1. bcc Fe (Im-3m), (001) surface, 5.7 Å film: PBE average DOS within approximately ±0.2 eV of the Fermi level 1.365 states/eV per atom, spin polarisation in the vicinity of the Fermi level -66.75 %, largest atomic spin magnetic moment 2.923 μ_B
2. B2 rhodium aluminide, (110) surface plane, 17.0 Å thick film: PBE average DOS within approximately ±0.2 eV of the Fermi level 0.304 states/eV per atom
3. B2 CoAl (Pm-3m): PBE average DOS within approximately ±0.2 eV of the Fermi level 0.440 states/eV per atom, mean carrier speed at the Fermi energy 3.130 10⁵ m/s
4. PtTe (platinum telluride), slab cut parallel to the (10-10) plane, roughly 7 Å in thickness, outermost Te sites occupied by S: PBEsol average DOS within approximately ±0.2 eV of the Fermi level 0.615 states/eV per atom
5. NiPb3P4 (I-42m), (100) surface, 11.9 Å film: r²SCAN average DOS within approximately ±0.2 eV of the Fermi level 0.348 states/eV per atom
6. PdTeSe (P21/c), (010) surface plane, 12.8 Å thick film: PBE average DOS within approximately ±0.2 eV of the Fermi level 0.627 states/eV per atom
7. AuTlSe2 (I-4m2), (100) surface, 9.2 Å film: r2SCAN+rVV10 average DOS within approximately ±0.2 eV of the Fermi level 0.370 states/eV per atom
8. HfZrCN (Pmn21), (100) surface plane, 6.4 Å thick film: PBE average DOS within approximately ±0.2 eV of the Fermi level 0.527 states/eV per atom
9. hcp Tc (P63/mmc), (10-10) surface, 7.1 Å film: r2SCAN+rVV10 average DOS within approximately ±0.2 eV of the Fermi level 1.038 states/eV per atom
10. alpha-Ti (P63/mmc), (0001) surface, 9.3 Å film: LDA average DOS within approximately ±0.2 eV of the Fermi level 1.753 states/eV per atom
11. nickel(II) telluride, slab cut parallel to the (10-10) plane, roughly 14 Å in thickness, outermost Te sites occupied by S: PBEsol average DOS within approximately ±0.2 eV of the Fermi level 0.663 states/eV per atom
12. nickel(II) sulfide (Fm-3m), (001) surface plane, 14.0 Å thick film: PBE average DOS within approximately ±0.2 eV of the Fermi level 0.796 states/eV per atom